{"formula": "ZrGaAl2", "sg": "I4/mmm", "xc": "GGA-PBEsol", "phonon-limited electrical resistivity at 300 K in the lowest-resistivity direction [μΩ-cm]": 11.32, "ratio of the largest to the smallest principal resistivity": 1.11, "Ziman resistivity ρe-ph at T = 77 K [μΩ-cm]": 1.42, "temperature coefficient of the phonon-limited resistivity at 300 K [% per K]": 0.38, "Drude relaxation time at 300 K [fs]": 18.5, "DFT-PBEsol intraband plasma frequency [eV]": 4.75}
{"formula": "Ag5 Ca1 P1", "sg": "P4/nmm", "xc": "GGA-PBEsol", "phonon-limited electrical resistivity at 300 K in the lowest-resistivity direction [μΩ-cm]": 5.20, "ratio of the largest to the smallest principal resistivity": 19.04, "Ziman resistivity ρe-ph at T = 77 K [μΩ-cm]": 1.42, "temperature coefficient of the phonon-limited resistivity at 300 K [% per K]": 0.351, "Drude relaxation time at 300 K [fs]": 46.1, "DFT-PBEsol intraband plasma frequency [eV]": 3.74}
{"formula": "Pd3HgTl2", "sg": "P6/mmm", "xc": "r²SCAN", "phonon-limited electrical resistivity at 300 K in the lowest-resistivity direction [μΩ-cm]": 8.38, "ratio of the largest to the smallest principal resistivity": 3.38, "electrical resistivity due to phonon scattering at 77 K, calculated with Ziman's formula and the r2SCAN functional [μΩ-cm]": 3.46, "temperature coefficient of the phonon-limited resistivity at 300 K in r2SCAN [% per K]": 0.34, "Drude relaxation time at 300 K (r2SCAN) [fs]": 10.5, "r2SCAN plasma frequency [eV]": 5.43}
{"formula": "La2 P2 Pd1 Pt1", "sg": "P-6m2", "xc": "GGA-PBEsol", "phonon-limited electrical resistivity at 300 K in the lowest-resistivity direction [μΩ-cm]": 36.92, "ratio of the largest to the smallest principal resistivity": 4.38, "ρ(300 K) for 8 nm × 8 nm wire [μΩ-cm]": 62.4}
{"formula": "Au1 Ni1 Sn2", "sg": "P-3m1", "xc": "r²SCAN", "phonon-limited electrical resistivity at 300 K in the lowest-resistivity direction [μΩ-cm]": 8.94, "ratio of the largest to the smallest principal resistivity": 2.35, "electrical resistivity due to phonon scattering at 77 K, calculated with Ziman's formula and the r2SCAN functional [μΩ-cm]": 2.14, "temperature coefficient of the phonon-limited resistivity at 300 K in r2SCAN [% per K]": 0.35, "Drude relaxation time at 300 K (r2SCAN) [fs]": 10.8, "r2SCAN plasma frequency [eV]": 6.41}
{"formula": "C1 S2 Sc3", "sg": "R-3m", "xc": "GGA-PBEsol", "phonon-limited electrical resistivity at 300 K in the lowest-resistivity direction [μΩ-cm]": 20.46, "ratio of the largest to the smallest principal resistivity": 3.03, "Ziman resistivity ρe-ph at T = 77 K [μΩ-cm]": 2.17, "temperature coefficient of the phonon-limited resistivity at 300 K [% per K]": 0.418, "Drude relaxation time at 300 K [fs]": 14.7, "DFT-PBEsol intraband plasma frequency [eV]": 3.56}
{"formula": "Ge1 Po1 Ti1", "sg": "P4/nmm", "xc": "r²SCAN", "phonon-limited electrical resistivity at 300 K in the lowest-resistivity direction [μΩ-cm]": 13.65, "ratio of the largest to the smallest principal resistivity": 27.31, "electrical resistivity due to phonon scattering at 77 K, calculated with Ziman's formula and the r2SCAN functional [μΩ-cm]": 2.49, "temperature coefficient of the phonon-limited resistivity at 300 K in r2SCAN [% per K]": 0.38, "Drude relaxation time at 300 K (r2SCAN) [fs]": 24.7, "r2SCAN plasma frequency [eV]": 3.14}
{"formula": "ordered PdHg0.5Zn0.5", "sg": "P4/mmm", "xc": "GGA-PBEsol", "phonon-limited electrical resistivity at 300 K in the lowest-resistivity direction [μΩ-cm]": 3.16, "ratio of the largest to the smallest principal resistivity": 1.60, "Ziman resistivity ρe-ph at T = 77 K [μΩ-cm]": 0.81, "temperature coefficient of the phonon-limited resistivity at 300 K [% per K]": 0.348, "Drude relaxation time at 300 K [fs]": 26.5, "DFT-PBEsol intraband plasma frequency [eV]": 6.63}
{"formula": "B1 Be1 Mo1", "sg": "P-6m2", "xc": "GGA-PBEsol", "phonon-limited electrical resistivity at 300 K in the lowest-resistivity direction [μΩ-cm]": 6.47, "ratio of the largest to the smallest principal resistivity": 1.52, "Ziman resistivity ρe-ph at T = 77 K [μΩ-cm]": 0.69, "temperature coefficient of the phonon-limited resistivity at 300 K [% per K]": 0.434, "Drude relaxation time at 300 K [fs]": 16.7, "DFT-PBEsol intraband plasma frequency [eV]": 5.92}
{"formula": "Al1 La2 Si2", "sg": "Immm", "xc": "GGA-PBEsol", "phonon-limited electrical resistivity at 300 K in the lowest-resistivity direction [μΩ-cm]": 45.64, "ratio of the largest to the smallest principal resistivity": 1.85, "Ziman resistivity ρe-ph at T = 77 K [μΩ-cm]": 9.55, "temperature coefficient of the phonon-limited resistivity at 300 K [% per K]": 0.37, "Drude relaxation time at 300 K [fs]": 6.2, "DFT-PBEsol intraband plasma frequency [eV]": 3.57}
{"formula": "terbium arsenide", "sg": "Fm-3m", "xc": "GGA-PBEsol", "phonon-limited electrical resistivity at 300 K in the lowest-resistivity direction [μΩ-cm]": 20.35, "ratio of the largest to the smallest principal resistivity": 1.00, "Ziman resistivity ρe-ph at T = 77 K [μΩ-cm]": 2.86, "temperature coefficient of the phonon-limited resistivity at 300 K [% per K]": 0.37, "Drude relaxation time at 300 K [fs]": 33.5, "DFT-PBEsol intraband plasma frequency [eV]": 2.68}
{"formula": "Ni1 Zr3", "sg": "Cmcm", "xc": "GGA-PBEsol", "phonon-limited electrical resistivity at 300 K in the lowest-resistivity direction [μΩ-cm]": 61.40, "ratio of the largest to the smallest principal resistivity": 1.82, "Ziman resistivity ρe-ph at T = 77 K [μΩ-cm]": 14.61, "temperature coefficient of the phonon-limited resistivity at 300 K [% per K]": 0.36, "Drude relaxation time at 300 K [fs]": 7.0, "DFT-PBEsol intraband plasma frequency [eV]": 2.88}
{"formula": "half-Heusler MgNiSb", "xc": "GGA-PBEsol", "phonon-limited electrical resistivity at 300 K in the lowest-resistivity direction [μΩ-cm]": 8.08, "ratio of the largest to the smallest principal resistivity": 1.00, "Ziman resistivity ρe-ph at T = 77 K [μΩ-cm]": 1.18, "temperature coefficient of the phonon-limited resistivity at 300 K [% per K]": 0.366, "Drude relaxation time at 300 K [fs]": 17.3, "DFT-PBEsol intraband plasma frequency [eV]": 5.92}
{"formula": "1T-HfTe2", "sg": "P-3m1", "xc": "GGA-PBEsol", "phonon-limited electrical resistivity at 300 K in the lowest-resistivity direction [μΩ-cm]": 49.54, "ratio of the largest to the smallest principal resistivity": 2.35, "Ziman resistivity ρe-ph at T = 77 K [μΩ-cm]": 12.36, "temperature coefficient of the phonon-limited resistivity at 300 K [% per K]": 0.35, "Drude relaxation time at 300 K [fs]": 9.4, "DFT-PBEsol intraband plasma frequency [eV]": 2.91}
{"formula": "As2 Cs1 Ir2", "sg": "I4/mmm", "xc": "r²SCAN", "phonon-limited electrical resistivity at 300 K in the lowest-resistivity direction [μΩ-cm]": 20.65, "ratio of the largest to the smallest principal resistivity": 5.79, "electrical resistivity due to phonon scattering at 77 K, calculated with Ziman's formula and the r2SCAN functional [μΩ-cm]": 5.10, "temperature coefficient of the phonon-limited resistivity at 300 K in r2SCAN [% per K]": 0.36, "Drude relaxation time at 300 K (r2SCAN) [fs]": 15.7, "r2SCAN plasma frequency [eV]": 3.31}
{"formula": "NbGa3", "sg": "I4/mmm", "xc": "GGA-PBEsol", "phonon-limited electrical resistivity at 300 K in the lowest-resistivity direction [μΩ-cm]": 22.96, "ratio of the largest to the smallest principal resistivity": 1.08, "Ziman resistivity ρe-ph at T = 77 K [μΩ-cm]": 3.17, "temperature coefficient of the phonon-limited resistivity at 300 K [% per K]": 0.37, "Drude relaxation time at 300 K [fs]": 38.2, "DFT-PBEsol intraband plasma frequency [eV]": 2.30}